Calculated properties

Calculations on a Zn atom (neighbours O at 1.93, 1.95 and 2.07 Å; H at 1.68 Å; nearest metal Ga at 3.03 Å; 1.68 Å from the defect) at an O vacancy holding one H (charge -1; as H on metal; the missing O was bonded to 2 In, 1 Ga and 1 Zn; nearest metals In at 1.7 Å, Ga at 1.8 Å, Zn at 2.3 Å, In at 2.5 Å and Zn at 3.8 Å) in amorphous In-Ga-Zn oxide (In:Ga:Zn = 4:1:1) with r²SCAN (remark: not checked against measurements; a learned potential made the glass; metals trap two of the electrons, and in HSE06 such forms are almost never as stable as charge +1; without the cell's charged background, about 0.2 eV higher per unit of positive charge; with the core hole its sign may differ) yield a Zn 1s binding energy shift in the initial-state approximation, relative to the Zn mean in the pristine film of 0.14 eV and an initial-state Zn 1s core-level binding energy shift relative to the same atom in the defect-free structure of 0.34 eV.

Calculations on a Zn atom (neighbours O at 1.92, 1.93 and 1.94 Å; nearest metal In at 2.83 Å; 2.1 Å from the defect) at an O vacancy (charge +2; the missing O was bonded to 2 In and 2 Zn; nearest metals Zn at 2.1 Å, In at 2.4 Å, Zn at 2.5 Å, In at 2.7 Å and In at 3.2 Å) in amorphous indium zinc oxide with an atomic In:Zn ratio of 2:1 with r²SCAN (remark: not checked against measurements; a learned potential made the glass; without the cell's charged background, about 0.2 eV higher per unit of positive charge; with the core hole its sign may differ) yield a Zn 1s binding energy shift in the initial-state approximation, relative to the Zn mean in the pristine film of 0.87 eV and an initial-state Zn 1s core-level binding energy shift relative to the same atom in the defect-free structure of 1.09 eV.

With r²SCAN, we obtain for a Zn atom (neighbours O at 1.92, 1.92 and 2.07 Å; H at 1.68 Å; nearest metal Zn at 2.67 Å; 1.68 Å from the defect) at interstitial H (charge -1; as H on metal; nearest metals Zn at 1.7 Å, Zn at 1.7 Å, Zn at 3.1 Å, Zn at 3.1 Å and Zn at 3.3 Å) in a-InGaZnO (In:Ga:Zn = 1:3:6) (remark: not checked against measurements; a learned potential made the glass; usually not the lowest form at this charge; without the cell's charged background, about 0.2 eV higher per unit of positive charge; with the core hole its sign may differ) a Zn 1s binding energy shift in the initial-state approximation, relative to the Zn mean in the pristine film of 0.21 eV and an initial-state Zn 1s core-level binding energy shift relative to the same atom in the defect-free structure of -0.05 eV.

Calculations on a Zn atom (bonded to 4 O; 3.10 Å from the defect) at interstitial H (charge +1; as a hydroxyl; nearest metals Ga at 2.5 Å, In at 2.5 Å, Ga at 2.8 Å, Zn at 2.9 Å and In at 2.9 Å) in a-InGaZnO (In:Ga:Zn = 2:1:3) with r²SCAN (remark: not checked against measurements; a learned potential made the glass; without the cell's charged background, about 0.2 eV higher per unit of positive charge; with the core hole its sign may differ) yield a Zn 1s binding energy shift in the initial-state approximation, relative to the Zn mean in the pristine film of -0.09 eV and an initial-state Zn 1s core-level binding energy shift relative to the same atom in the defect-free structure of 0.09 eV.

Calculations on a Zn atom (bonded to 4 O; 3.53 Å from the defect) at interstitial H (charge -1; as a hydroxyl; nearest metals Zn at 2.4 Å, Zn at 2.5 Å, Zn at 2.5 Å, Zn at 2.5 Å and In at 3.1 Å) in amorphous indium zinc oxide with an atomic In:Zn ratio of 1:2 with r²SCAN (remark: not checked against measurements; a learned potential made the glass; it may ionize in a larger cell; metals trap two of the electrons, and in HSE06 such forms are almost never as stable as charge +1; includes a lasting rearrangement of the glass; without the cell's charged background, about 0.2 eV higher per unit of positive charge; with the core hole its sign may differ) yield a Zn 1s binding energy shift in the initial-state approximation, relative to the Zn mean in the pristine film of -0.11 eV and an initial-state Zn 1s core-level binding energy shift relative to the same atom in the defect-free structure of 0.09 eV.

With r²SCAN, we obtain for a Zn atom (bonded to 4 O; 2.46 Å from the defect) at an O vacancy with one H 4.2 Å away (charge -1; as H on metal; the missing O was bonded to 2 In and 1 Zn; the metals nearest to the vacant site are In at 1.6 Å, In at 1.8 Å, Zn at 2.2 Å, Zn at 2.6 Å and In at 3.4 Å) in InGaZnO<sub>4</sub> (amorphous, low density, 5.24 g/cm³) (remark: not checked against measurements; a learned potential made the glass; metals trap two of the electrons, and in HSE06 such forms are almost never as stable as charge +1; without the cell's charged background, about 0.2 eV higher per unit of positive charge; with the core hole its sign may differ) a Zn 1s binding energy shift in the initial-state approximation, relative to the Zn mean in the pristine film of -0.05 eV and an initial-state Zn 1s core-level binding energy shift relative to the same atom in the defect-free structure of 0.34 eV.

With r²SCAN, we obtain for a Zn atom (bonded to 4 O; 3.65 Å from the defect) at interstitial H (charge -1; as H on metal; nearest metals Zn at 1.6 Å, Zn at 1.8 Å, Ga at 2.9 Å, Zn at 3.2 Å and Zn at 3.3 Å) in amorphous gallium zinc oxide with an atomic Ga:Zn ratio of 1:1 (remark: not checked against measurements; a learned potential made the glass; usually not the lowest form at this charge; without the cell's charged background, about 0.2 eV higher per unit of positive charge; with the core hole its sign may differ) a Zn 1s binding energy shift in the initial-state approximation, relative to the Zn mean in the pristine film of -0.12 eV and an initial-state Zn 1s core-level binding energy shift relative to the same atom in the defect-free structure of 0.08 eV.

With r²SCAN, we obtain for a Zn atom (bonded to 4 O; 2.96 Å from the defect) at interstitial H (charge -1; as H on metal; nearest metals Ga at 1.6 Å, Ga at 2.7 Å, Zn at 2.7 Å, Zn at 3.0 Å and Zn at 3.3 Å) in a-InGaZnO (In:Ga:Zn = 1:2:1) (remark: not checked against measurements; a learned potential made the glass; usually not the lowest form at this charge; without the cell's charged background, about 0.2 eV higher per unit of positive charge; with the core hole its sign may differ) a Zn 1s binding energy shift in the initial-state approximation, relative to the Zn mean in the pristine film of -0.08 eV and an initial-state Zn 1s core-level binding energy shift relative to the same atom in the defect-free structure of -0.21 eV.

With r²SCAN, we obtain for a Zn atom (bonded to 4 O; 3.73 Å from the defect) at an O vacancy holding one H (charge -1; as H on metal; the missing O was bonded to 1 In and 3 Zn; nearest metals Zn at 1.8 Å, Zn at 2.0 Å, Zn at 2.2 Å, In at 2.7 Å and Zn at 3.0 Å) in amorphous indium zinc oxide with an atomic In:Zn ratio of 1:5 (remark: not checked against measurements; a learned potential made the glass; it may ionize in a larger cell; metals trap two of the electrons, and in HSE06 such forms are almost never as stable as charge +1; includes a lasting rearrangement of the glass; without the cell's charged background, about 0.2 eV higher per unit of positive charge; with the core hole its sign may differ) a Zn 1s binding energy shift in the initial-state approximation, relative to the Zn mean in the pristine film of -0.14 eV and an initial-state Zn 1s core-level binding energy shift relative to the same atom in the defect-free structure of -0.02 eV.

With r²SCAN, we obtain for a Zn atom (bonded to 4 O; 2.94 Å from the defect) at an O vacancy (charge 0; the missing O was bonded to 1 In and 2 Ga; nearest metals Ga at 1.6 Å, In at 1.7 Å, Ga at 2.2 Å, Zn at 2.9 Å and In at 3.1 Å) in a-InGaZnO (In:Ga:Zn = 2:3:1) (remark: not checked against measurements; a learned potential made the glass; with the core hole its sign may differ) a Zn 1s binding energy shift in the initial-state approximation, relative to the Zn mean in the pristine film of 0.42 eV and an initial-state Zn 1s core-level binding energy shift relative to the same atom in the defect-free structure of 0.12 eV.

With r²SCAN, we obtain for a Zn atom (bonded to 4 O; 3.94 Å from the defect) at an O vacancy (charge +2; the missing O was bonded to 1 In and 3 Zn; nearest metals In at 1.9 Å, Zn at 2.2 Å, Zn at 2.6 Å, Zn at 3.0 Å and Zn at 3.3 Å) in amorphous indium zinc oxide with an atomic In:Zn ratio of 1:1 (remark: not checked against measurements; a learned potential made the glass; includes a lasting rearrangement of the glass; without the cell's charged background, about 0.2 eV higher per unit of positive charge; with the core hole its sign may differ) a Zn 1s binding energy shift in the initial-state approximation, relative to the Zn mean in the pristine film of 0.01 eV and an initial-state Zn 1s core-level binding energy shift relative to the same atom in the defect-free structure of 0.15 eV.

With r²SCAN, we obtain for a Zn atom (bonded to 4 O; 3.35 Å from the defect) at interstitial H (charge -1; as H on metal; nearest metals In at 1.8 Å, In at 1.9 Å, Zn at 2.8 Å, Ga at 2.9 Å and Zn at 3.2 Å) in a-InGaZnO (In:Ga:Zn = 5:1:3) (remark: not checked against measurements; a learned potential made the glass; usually not the lowest form at this charge; without the cell's charged background, about 0.2 eV higher per unit of positive charge; with the core hole its sign may differ) a Zn 1s binding energy shift in the initial-state approximation, relative to the Zn mean in the pristine film of 0.32 eV and an initial-state Zn 1s core-level binding energy shift relative to the same atom in the defect-free structure of -0.02 eV.

Calculations on a Zn atom (bonded to 5 O; 3.24 Å from the defect) at interstitial H (charge -1; as H on metal; nearest metals In at 1.8 Å, Ga at 2.2 Å, Zn at 2.6 Å, Zn at 2.7 Å and Ga at 2.9 Å) in a-InGaZnO (In:Ga:Zn = 5:1:6) with r²SCAN (remark: not checked against measurements; a learned potential made the glass; usually not the lowest form at this charge; without the cell's charged background, about 0.2 eV higher per unit of positive charge; with the core hole its sign may differ) yield a Zn 1s binding energy shift in the initial-state approximation, relative to the Zn mean in the pristine film of 0.10 eV and an initial-state Zn 1s core-level binding energy shift relative to the same atom in the defect-free structure of -0.02 eV.

Calculations on a Zn atom (bonded to 4 O; 2.72 Å from the defect) at an O vacancy (charge 0; the missing O was bonded to 2 In, 1 Ga and 1 Zn; nearest metals In at 1.7 Å, Ga at 1.8 Å, In at 2.7 Å, Zn at 2.7 Å and Ga at 3.6 Å) in a-InGaZnO (In:Ga:Zn = 3:1:2) with r²SCAN (remark: not checked against measurements; a learned potential made the glass; with the core hole its sign may differ) yield a Zn 1s binding energy shift in the initial-state approximation, relative to the Zn mean in the pristine film of 0.23 eV and an initial-state Zn 1s core-level binding energy shift relative to the same atom in the defect-free structure of -0.02 eV.

Calculations on a Zn atom (bonded to 4 O; 3.96 Å from the defect) at an O vacancy (charge +2; the missing O was bonded to 1 Ga and 3 Zn; nearest metals Zn at 2.5 Å, Zn at 2.7 Å, Zn at 2.8 Å, Zn at 2.9 Å and Ga at 3.0 Å) in amorphous gallium zinc oxide with an atomic Ga:Zn ratio of 1:2 with r²SCAN (remark: not checked against measurements; a learned potential made the glass; includes a lasting rearrangement of the glass; without the cell's charged background, about 0.2 eV higher per unit of positive charge; with the core hole its sign may differ) yield a Zn 1s binding energy shift in the initial-state approximation, relative to the Zn mean in the pristine film of -0.26 eV and an initial-state Zn 1s core-level binding energy shift relative to the same atom in the defect-free structure of -0.14 eV.

Calculations on a Zn atom (bonded to 5 O; 3.67 Å from the defect) at interstitial H (charge -1; as H on metal; nearest metals Zn at 1.6 Å, Zn at 1.9 Å, In at 2.2 Å, Zn at 3.0 Å and Zn at 3.1 Å) in amorphous indium zinc oxide with an atomic In:Zn ratio of 1:3 with r²SCAN (remark: not checked against measurements; a learned potential made the glass; usually not the lowest form at this charge; without the cell's charged background, about 0.2 eV higher per unit of positive charge; with the core hole its sign may differ) yield a Zn 1s binding energy shift in the initial-state approximation, relative to the Zn mean in the pristine film of 0.01 eV and an initial-state Zn 1s core-level binding energy shift relative to the same atom in the defect-free structure of -0.07 eV.

With r²SCAN, we obtain for a Zn atom (neighbours O at 1.97, 2.01 and 2.07 Å; H at 1.62 Å; nearest metal Zn at 2.82 Å; 1.62 Å from the defect) at interstitial H (charge -1; as H on metal; nearest metals Zn at 1.6 Å, Zn at 1.7 Å, Zn at 2.5 Å, Zn at 3.0 Å and Ga at 3.0 Å) in amorphous gallium zinc oxide with an atomic Ga:Zn ratio of 1:5 (remark: not checked against measurements; a learned potential made the glass; usually not the lowest form at this charge; includes a lasting rearrangement of the glass; without the cell's charged background, about 0.2 eV higher per unit of positive charge; with the core hole its sign may differ) a Zn 1s binding energy shift in the initial-state approximation, relative to the Zn mean in the pristine film of 0.30 eV and an initial-state Zn 1s core-level binding energy shift relative to the same atom in the defect-free structure of 0.29 eV.

With r²SCAN, we obtain for a Zn atom (bonded to 4 O; 3.11 Å from the defect) at an O vacancy with one H 2.6 Å away (charge -1; as H on metal; the missing O was bonded to 2 In and 2 Zn; the metals nearest to the vacant site are Zn at 1.6 Å, In at 1.9 Å, In at 2.1 Å, Zn at 2.5 Å and Zn at 3.5 Å) in a-InGaZnO (In:Ga:Zn = 2:1:1) (remark: not checked against measurements; a learned potential made the glass; metals trap two of the electrons, and in HSE06 such forms are almost never as stable as charge +1; without the cell's charged background, about 0.2 eV higher per unit of positive charge; with the core hole its sign may differ) a Zn 1s binding energy shift in the initial-state approximation, relative to the Zn mean in the pristine film of -0.29 eV and an initial-state Zn 1s core-level binding energy shift relative to the same atom in the defect-free structure of -0.32 eV.

Calculations on a Zn atom (bonded to 4 O; 3.71 Å from the defect) at an O vacancy holding one H (charge +1; as H on metal; the missing O was bonded to 2 Ga and 1 Zn; nearest metals Ga at 1.9 Å, Ga at 1.9 Å, Zn at 2.3 Å, Zn at 3.6 Å and Zn at 3.7 Å) in a-InGaZnO (In:Ga:Zn = 1:4:1) with r²SCAN (remark: not checked against measurements; a learned potential made the glass; without the cell's charged background, about 0.2 eV higher per unit of positive charge; with the core hole its sign may differ) yield a Zn 1s binding energy shift in the initial-state approximation, relative to the Zn mean in the pristine film of -0.31 eV and an initial-state Zn 1s core-level binding energy shift relative to the same atom in the defect-free structure of -0.03 eV.

With r²SCAN, we obtain for a Zn atom (bonded to 5 O; 3.69 Å from the defect) at an O vacancy (charge 0; the missing O was bonded to 1 Ga and 3 Zn; nearest metals Zn at 1.2 Å, Ga at 1.9 Å, Zn at 2.3 Å, Zn at 2.6 Å and Zn at 3.6 Å) in a-InGaZnO (In:Ga:Zn = 2:1:2) (remark: not checked against measurements; a learned potential made the glass; with the core hole its sign may differ) a Zn 1s binding energy shift in the initial-state approximation, relative to the Zn mean in the pristine film of -0.54 eV and an initial-state Zn 1s core-level binding energy shift relative to the same atom in the defect-free structure of -0.04 eV.

With r²SCAN, we obtain for a Zn atom (bonded to 4 O; 3.64 Å from the defect) (the higher in shift of 2 such) at interstitial H (charge -1; as a hydroxyl; nearest metals Ga at 2.4 Å, Ga at 2.6 Å, Ga at 2.6 Å, Zn at 2.7 Å and Zn at 2.8 Å) in a-InGaZnO (In:Ga:Zn = 1:1:4) (remark: not checked against measurements; a learned potential made the glass; it may ionize in a larger cell; metals trap two of the electrons, and in HSE06 such forms are almost never as stable as charge +1; includes a lasting rearrangement of the glass; without the cell's charged background, about 0.2 eV higher per unit of positive charge; with the core hole its sign may differ) a Zn 1s binding energy shift in the initial-state approximation, relative to the Zn mean in the pristine film of 0.86 eV and an initial-state Zn 1s core-level binding energy shift relative to the same atom in the defect-free structure of 0.44 eV.

With r²SCAN, we obtain for a Zn atom (bonded to 3 O; to 4 O without the defect; 3.69 Å from the defect) at an O vacancy holding one H (charge -1; as H on metal; the missing O was bonded to 2 Ga and 1 Zn; nearest metals Zn at 1.8 Å, Ga at 1.8 Å, Ga at 2.4 Å, Ga at 3.0 Å and Ga at 3.2 Å) in amorphous gallium zinc oxide with an atomic Ga:Zn ratio of 2:1 (remark: not checked against measurements; a learned potential made the glass; it may ionize in a larger cell; metals trap two of the electrons; without the cell's charged background, about 0.2 eV higher per unit of positive charge; with the core hole its sign may differ) a Zn 1s binding energy shift in the initial-state approximation, relative to the Zn mean in the pristine film of 0.40 eV and an initial-state Zn 1s core-level binding energy shift relative to the same atom in the defect-free structure of 0.08 eV.

Calculations on a Zn atom (bonded to 4 O; 3.77 Å from the defect) at an O vacancy with one H 3.7 Å away (charge -1; as H on metal; the missing O was bonded to 2 Ga and 1 Zn; the metals nearest to the vacant site are Zn at 1.4 Å, In at 1.9 Å, Zn at 2.3 Å, Ga at 3.0 Å and Zn at 3.3 Å) in a-InGaZnO (In:Ga:Zn = 1:1:2) with r²SCAN (remark: not checked against measurements; a learned potential made the glass; metals trap two of the electrons, and in HSE06 such forms are almost never as stable as charge +1; without the cell's charged background, about 0.2 eV higher per unit of positive charge; with the core hole its sign may differ) yield a Zn 1s binding energy shift in the initial-state approximation, relative to the Zn mean in the pristine film of -0.05 eV and an initial-state Zn 1s core-level binding energy shift relative to the same atom in the defect-free structure of -0.22 eV.